DFT results

Calculations on a C dangling bond (backed by three Si, a C adatom over a second-layer C) near the interface of SiO2 on the polar faces of 4H-SiC (0.4 Å into the amorphous SiO2 from interface 1, the Si face, (0001), of 4H-SiC against SiO2) with TASK (remark: one site in one model; shallow levels aren't counted) yield a stable charge with the Fermi level at the VBM of 4H-SiC of 1 e and a stable charge with the Fermi level at the CBM of 4H-SiC of -1 e.